DFT results

formula; case; functional; deformation energy of the substrate [eV]; ΔE_def of the adsorbate [eV]; interaction energy of the strained adsorbate and surface in the distortion/interaction analysis [eV]; non-local van der Waals contribution to the adsorption energy [eV]
W(NtBu)2(NMe2)2 adsorbed on α-cristobalite SiO2(101) with 4.9 single silanols per nm²; molecular adsorption, coverage 0.61 nm⁻²; r2SCAN+rVV10; 0.30; 0.18; -1.57; -0.59